First-principles data

At the PBEsol ΔSCF on r2SCAN+rVV10 geometries level, a C atom (bonded to 2 O and C, and to C of the surface) of intact adsorbed acetic acid on bare 4H-polytype SiC(11-20) (surface concentration Γ = 0.93 nm⁻²) (remark: not checked against measurements; at best metastable, as a reacted form is lower) shows a core-level C 1s binding-energy shift (relative to C bonded to 2 O and C in gaseous AcOH) of -1.70 eV.
At the DFT-r2SCAN level, osmium diffusion by exchange with a vacancy in Nb4N3 (I4/mmm, no. 139) (substituting for Nb, as a complex with a vacant Nb site) (remark: this method missed its lab check) shows an activation energy of diffusion at a fixed vacancy concentration of 3.06 eV.
According to PBEsol on HSE06 geometries, molybdenum replacing titanium (MoTi) in rutile titanium dioxide (charge 0, spin 1, about C2h symmetry, nucleus: Ti with 6 O at 1.93 to 2.00 Å, 3.59 Å from the atom with the most spin, mean of 2 alike) (remark: hardly checked against measurements for such a metal) has an isotropic ⁴⁷Ti hyperfine coupling a of -2.13 MHz and an axial ⁴⁷Ti hyperfine coupling b (A∥ = a + 2b) of -0.35 MHz.
According to r2SCAN+rVV10, a single Co adatom on Ta(110) with Zr in a quarter of its top layer (remark: not checked against measurements; functionals disagree on its spin; the slab's magnetism may be an artefact; the added element's arrangement is assumed) has a hopping diffusion barrier in the easiest direction of 1.014 eV.